compound & symmetry & case & functional & remark & result \\
\hline
HfO$_2$ & No. 29 & complex formed by a zirconium dopant on a hafnium site and an yttrium dopant on a hafnium site, spin-1/2 center with charge 0 and roughly C1 symmetry & r²SCAN on HSE06 geometries & the electron may be partly the host's own & summed spin population Σρ(Hf) -0.04 electrons; summed spin population Σρ(O) 1.04 electrons; summed spin population Σρ(Y) 0.00 electrons; summed spin population Σρ(Zr) 0.00 electrons \\
ZrHfO$_4$ & No. 7 & complex formed by a missing hafnium atom and a tungsten dopant on a hafnium site, ferroelectric orthorhombic phase with alternating (001) planes of Hf and Zr, q = -1, S = 1/2, near-C1 symmetry & DD-PBE0 on HSE06 geometries & this charge is never the stable one & summed spin population Σρ(Hf) -0.01 electrons; summed spin population Σρ(O) 1.02 electrons; summed spin population Σρ(W) 0.00 electrons; summed spin population Σρ(Zr) -0.01 electrons \\